Calculated properties

Within rSCAN, Sr2PoS in P4/mmm is found to have an excess enthalpy over a mechanical mixture of Fm-3m SrPo and Fm-3m SrS of 153.3 meV per atom.